Calculated properties

When Ca2AgGe2 (P4/mbm) is calculated with DFT-r2SCAN, the real dielectric function ε1(633 nm) is 0.11 and the absorptive part ε2 of the complex permittivity for 633 nm light is 14.
When Au2BiP2 (Cmcm) is calculated with DFT-r2SCAN, the real dielectric function ε1(633 nm) is -3.3 and the absorptive part ε2 of the complex permittivity for 633 nm light is 16.
When MgPt9Ga2 (P4/mmm) is calculated with DFT-r2SCAN, the real dielectric function ε1(633 nm) is 12 and the absorptive part ε2 of the complex permittivity for 633 nm light is 34.
We ran DFT-r2SCAN on Cu4TeSeS2 (No. 82) and found that its real dielectric function ε1(633 nm) is -5.8 and its absorptive part ε2 of the complex permittivity for 633 nm light is 1.7.
We ran DFT-r2SCAN on Bi2PdO4 (No. 108) and found that its real dielectric function ε1(633 nm) is 7.5 and its absorptive part ε2 of the complex permittivity for 633 nm light is 1.6.
When Ti4GaGe7 (I-4m2) is calculated with DFT-r2SCAN, the real dielectric function ε1(633 nm) is 11 and the absorptive part ε2 of the complex permittivity for 633 nm light is 28.
We ran r2SCAN+rVV10 on Y5Sb4S (Immm) and found that its real dielectric function ε1(633 nm) is 9.8 and its absorptive part ε2 of the complex permittivity for 633 nm light is 10.
We ran DFT-r2SCAN on WFe2B4 (No. 71) and found that its real dielectric function ε1(633 nm) is 5.6 and its absorptive part ε2 of the complex permittivity for 633 nm light is 25.
When Zr6InGa (No. 200) is calculated with DFT-r2SCAN, the real dielectric function ε1(633 nm) is -6.8 and the absorptive part ε2 of the complex permittivity for 633 nm light is 23.
We ran DFT-r2SCAN on La2Ir4GeP3 (P-4m2) and found that its real dielectric function ε1(633 nm) is 3.8 and its absorptive part ε2 of the complex permittivity for 633 nm light is 14.
We ran DFT-r2SCAN on CaMg9Au2 (No. 141) and found that its real dielectric function ε1(633 nm) is -19 and its absorptive part ε2 of the complex permittivity for 633 nm light is 14.
We ran DFT-r2SCAN on CaY2Cu4Ga2 (C2/m) and found that its real dielectric function ε1(633 nm) is -10 and its absorptive part ε2 of the complex permittivity for 633 nm light is 15.